Computed values

formula; space group; functional; result
FeNi2Pd5; Pbam; DFT-r2SCAN; "magnetisation 0.71 T; spin polarisation at Fermi level -63 %"
Cu₂K₂Br₅; No. 46; r2SCAN+rVV10; "magnetisation 0.026 T; spin polarisation at Fermi level -83 %"
V₇Cu₂S₁₂; No. 2; DFT-r2SCAN; "magnetisation 0.44 T; spin polarisation at Fermi level 100 %"
Np₂AcNa₃Te₆; No. 12; r2SCAN+rVV10; magnetisation 0.23 T
NbRb₃F₆; No. 2; DFT-r2SCAN; magnetisation 0.12 T
K2CuH2F8; P21/c; DFT-r2SCAN; magnetisation 0.067 T
AlCo₃; No. 59; DFT-r2SCAN; "magnetisation 1.21 T; spin polarisation at Fermi level -50 %"
Fr₂MnFeC₆N₆; No. 225; DFT-r2SCAN; magnetisation 0.20 T
Mn13Fe3O32; C2/m; r2SCAN+U; magnetisation 1.00 T
NiLi₂Na₂F₆; No. 162; r2SCAN+U; magnetisation 0.20 T
Am₂MnBaS₅; No. 140; DFT-r2SCAN; "magnetisation 0.94 T; spin polarisation at Fermi level 100 %"
CrGaPt₂O₈; No. 65; DFT-r2SCAN; "magnetisation 0.11 T; spin polarisation at Fermi level 66 %"
Nb₂Ta₄Ti₅; No. 2; DFT-r2SCAN; "magnetisation 0.037 T; spin polarisation at Fermi level 3 %"
PtPd₁₅Ni₄; No. 123; DFT-r2SCAN; "magnetisation 0.39 T; spin polarisation at Fermi level -74 %"
Ta2VRh; P4/mmm; DFT-r2SCAN; "magnetisation 0.051 T; spin polarisation at Fermi level 12 %"
Cs2CoCrS4; Fddd; r2SCAN+rVV10; magnetisation 0.052 T
ScHf2Ti3; P-62m; DFT-r2SCAN; "magnetisation 0.001 T; spin polarisation at Fermi level 0.0 %"
GaFe₆Ge; No. 123; DFT-r2SCAN; "magnetisation 1.78 T; spin polarisation at Fermi level 20 %"
In₃Ag₂Ba₈; No. 65; DFT-r2SCAN; "magnetisation 0.035 T; spin polarisation at Fermi level 18 %"
RuCo₂Y₆; No. 71; DFT-r2SCAN; "magnetisation 0.031 T; spin polarisation at Fermi level -4 %"
FeVZr; No. 74; DFT-r2SCAN; "magnetisation 0.11 T; spin polarisation at Fermi level 22 %"
ZnSr₂Ba₈; No. 71; DFT-r2SCAN; "magnetisation 0.013 T; spin polarisation at Fermi level 7 %"
Pt₃Pd₃Rh; No. 148; DFT-r2SCAN; "magnetisation 0.40 T; spin polarisation at Fermi level -20 %"
Na2LiUBr6; P21/c; r2SCAN+U; magnetisation 0.12 T